First-principles data

- amorphous InGaZnO4, O atom (neighbours Ga at 1.89 Å (which has 3 O), Zn at 1.99 Å (4 O), Zn at 2.01 Å (4 O), Ga at 2.34 Å (5 O); 1.63 Å from the defect) at an O vacancy holding one H (charge -1; as H on metal; the missing O was bonded to 2 Ga and 2 Zn; nearest metals Zn at 2.0 Å, Ga at 2.0 Å, Zn at 2.0 Å, Ga at 2.4 Å and Zn at 3.3 Å): LAK on r2SCAN geometries (remark: such values missed their lab check; a learned potential made the glass; metals trap two of the electrons, and in HSE06 such forms are almost never as stable as charge +1) C_Q(¹⁷O) 3.23 MHz, EFG tensor asymmetry 0.50